Task: estimate the transition-state theory with Eckart tunneling on CCSD(T)//ωB97X-D3(BJ) result for the protolysis MoOF₄ + CH₃CH(CH₃)OH → MoO(CH₃CH(CH₃)O)F₃ + HF (gas phase) (remark: the same calculation in ωB97M-V missed its lab check on rates; its basis overbinds saddles with such heavy atoms, so the barrier is probably too low).
Answer: log10 of the rate constant in cm³ molecule⁻¹ s⁻¹ (100 °C, high-pressure limit) -14.2, log10 of the rate constant in cm³ molecule⁻¹ s⁻¹ (200 °C, high-pressure limit) -14.4, log10 of the rate constant in cm³ molecule⁻¹ s⁻¹ (300 °C, high-pressure limit) -14.5 and log10 of the rate constant in cm³ molecule⁻¹ s⁻¹ (400 °C, high-pressure limit) -14.5

Q: What does transition-state theory with Eckart tunneling on r2SCAN-D4//ωB97X-D3(BJ) give for the gas-phase formation of SnH₄ and CH₄ from SnH₃(CH₃) and H₂ by protonolysis (remark: the same calculation in ωB97M-V missed its lab check on rates)?
A: The log10 of the rate constant in cm³ molecule⁻¹ s⁻¹ (100 °C, high-pressure limit) is -46.9, the log10 of the rate constant in cm³ molecule⁻¹ s⁻¹ (200 °C, high-pressure limit) is -40.7, the log10 of the rate constant in cm³ molecule⁻¹ s⁻¹ (300 °C, high-pressure limit) is -35.9 and the log10 of the rate constant in cm³ molecule⁻¹ s⁻¹ (400 °C, high-pressure limit) is -32.3.

Q: What does transition-state theory with Eckart tunneling on r2SCAN-D4//ωB97X-D3(BJ) give for the gas-phase ligand exchange Mo((CH3)3CN)2Cl2 + Si2H6 → MoH((CH3)3CN)2Cl + SiH3SiH2Cl (remark: not checked against measurements)?
A: The log10 of the rate constant in cm³ molecule⁻¹ s⁻¹ (100 °C, high-pressure limit) is -27.2, the log10 of the rate constant in cm³ molecule⁻¹ s⁻¹ (200 °C, high-pressure limit) is -24.7, the log10 of the rate constant in cm³ molecule⁻¹ s⁻¹ (300 °C, high-pressure limit) is -23.0 and the log10 of the rate constant in cm³ molecule⁻¹ s⁻¹ (400 °C, high-pressure limit) is -21.8.

Task: estimate the transition-state theory with Eckart tunneling on PBE0-D3(BJ)//ωB97X-D3(BJ) result for the gas-phase formation of Sn(CH₃)I₃ and CH₄ from Sn(CH₃)₂I₂ and HI by protonolysis (remark: the same calculation in ωB97M-V missed its lab check on rates).
Answer: log10 of the rate constant in cm³ molecule⁻¹ s⁻¹ (100 °C, high-pressure limit) -27.1, log10 of the rate constant in cm³ molecule⁻¹ s⁻¹ (200 °C, high-pressure limit) -24.3, log10 of the rate constant in cm³ molecule⁻¹ s⁻¹ (300 °C, high-pressure limit) -22.5 and log10 of the rate constant in cm³ molecule⁻¹ s⁻¹ (400 °C, high-pressure limit) -21.1